First-principles data

CuTh2Te6 [Pm, no. 6] by r²SCAN+rVV10 -> plasma frequency anisotropy ωp,max/ωp,mid 16.4
LiCa2NiN2 [Pmmm, no. 47] by r²SCAN+rVV10 -> plasma frequency anisotropy ωp,max/ωp,mid 6.5